Formula	Space group	System	Functional	Remark	Result	measured
Mo3S4SeTe	Cm	-	PET-OMat-S+D3(BJ) (machine-learned potential)	-	formation energy from the elements -0.83 eV/atom	-
LiNSr	#131	-	vdW-DF-C09	-	theoretical energy band gap 0.25 eV	-
ordered In0.5Ga0.5Sb	#156	(11-20) facet, 4.5 Å film	HSEsol	-	EA 3.66 eV	-
BiF4Tl	#4	neutral Tl_Bi, 24-atom cell	PBE	-	theoretical largest spacing between adjacent energy levels near the Fermi level 2.156 eV; theoretical occupied-unoccupied gap 2.156 eV	-
rutile O2V	#136	(100) facet, 11.5 Å film	PBEsol+U	doubtful: it includes the strain energy of another functional's geometry	surface energy per unit area 0.48 J/m^2	-
ordered Sn0.5Si1.5GeC	#6	-	PBEsol	-	cell parameter a 5.092 angstrom; b-axis length 3.569 angstrom; cell parameter along the c axis 7.246 angstrom; conventional unit cell angle β 90.80 degrees	-
wurtzite AlP	#186	(10-10) facet, 6.7 Å film	HSE06@PBE	-	theoretical energy band gap 2.59 eV	bulk AlP (F-43m): band gap = 2.45 eV (300 K, indirect)
CoCrSi2	#4	-	r2SCAN	-	net magnetic moment μ 0.19 μB per atom	-
N6NbTi5	#12	-	PBEsol	-	DOS near E_F (about ±0.4 eV) 0.422 states/eV per atom	-
NiO	#166	Sb_Ni, 1 in 14	PBEsol	doubtful	⟨d⟩ from the doped site to its 6 NNs 2.256 angstrom	-
monoclinic Cr3Se4	-	-	MACE-MPA-0 (machine-learned potential)	-	cell volume per atom 20.2 Å3/atom	-
Al3N2P	#156	Zn_Al (site 3 of 6), 1 in 18	PBE	-	substitution energy 1.12 eV	-
ordered Mg0.5Zn0.5Sn0.5Ge0.5O3	#146	-	rigid-ion Morse (force field)	-	cell volume per atom 10.6 Å3/atom	-
Ni2GaAs	Pmc21	-	MACE-MPA-0 (machine-learned potential)	-	frequency of the lowest Γ-point optical mode (negative values denote imaginary frequencies) 83.07 1/cm	-
C2CuN2S2	#2	B_C, 25% B	revPBE+D3(BJ)	doubtful: the average over energy may be far from the value at the Fermi level itself, and can even change the other way	DOS near E_F (about ±0.4 eV) 0.333 states/eV per atom	-
ordered Cd0.5Zn0.5Se	#156	P_Se (next to 3 Cd and 1 Zn), 1 in 18	HSE06	-	net spin magnetisation per cell 1 μ_B; largest atomic spin magnetic moment 0.202 μ_B	-
Co3NiSi8	#47	neutral V_Co (site 2 of 2), 24-atom cell	WC	-	DOS near E_F (about ±0.4 eV) 0.264 states/eV per atom	-
CN2Nb4	#119	O_N (site 2 of 2), 1 in 10	PBEsol	-	DOS near E_F (about ±0.4 eV) 0.443 states/eV per atom	-
HfO2	#18	(010) facet, 5.1 Å film	HSEsol	-	theoretical energy band gap 4.38 eV	bulk HfO2 (phase not stated): band gap = 5.68 eV (approximate value)
AlGaInO6Sc	#146	-	MACE-MPA-0 (machine-learned potential)	-	cell volume per atom 10.9 Å3/atom	-
HfTiSi4	F222	-	PBEsol	-	DOS near E_F (about ±0.4 eV) 0.339 states/eV per atom	-
Lu	P63/mmc	(0001) surface, 10.9 Å film	MS2	doubtful: it includes the strain energy of another functional's geometry	surface energy per unit area 1.31 J/m^2	-
ordered WS0.75Se0.5Te0.75	#6	-	r2SCAN	doubtful: it includes the strain energy of another functional's geometry	formation energy from the elements -0.47 eV/atom	-
rock-salt HNi	-	-	LDA	-	average electron speed at the Fermi level 4.424 10⁵ m/s	-
Pb6S3SeTe2	P2/m	In substituting for Pb (next to 4 S and 2 Te), 1 in 12	r2SCAN	doubtful: the moment doesn't fit the electron count, so bands are partly filled on this k-mesh	net spin magnetisation per cell 0.539 μ_B; largest atomic spin magnetic moment 0.112 μ_B	-
graphite (C)	#194	atomically thin sheet, 1 layer	r2SCAN+rVV10	doubtful: differences from other cells or methods may come from unequal k-meshes, smearings or other settings; without LO-TO splitting	highest-frequency Γ mode without LO–TO splitting 1599 1/cm	-
HO2Sc	#36	N_O (3-fold site), 12.5% N	LDA	-	theoretical largest spacing between adjacent energy levels near the Fermi level 3.322 eV; theoretical occupied-unoccupied gap 0.230 eV	-
Fe2PdPt	#47	(110) facet, 4.3 Å film	PBEsol	-	surface energy per unit area 2.01 J/m^2	-
SrCuOS	Pm	As substituting for S (next to 1 Cu), 1 in 8	r2SCAN	-	DOS near E_F (about ±0.4 eV) 0.225 states/eV per atom	-
PtCuAl4	R-3m	Sn substituting for Al (10-fold site), 1 in 16	PBEsol	-	cell parameter a 4.135 angstrom; cell parameter along the c axis 20.29 angstrom; ⟨d⟩ from the doped site to its 10 NNs 2.814 angstrom; atomic volume change ΔΩ/Ω_0 1.865 %	-
wolframite-type O4ScTa	-	(001) facet, 5.2 Å film	PBE	-	theoretical energy band gap 2.99 eV	-
GeSiO4	P21/c	(010) surface, 8.7 Å film	PBEsol	-	EA 5.67 eV	-